Computed values

Mg3CdSe4 (space group P-43m) by DFT-LDA -> energy of mixing from MgSe and CdSe in the F-43m structure 0.722 meV/atom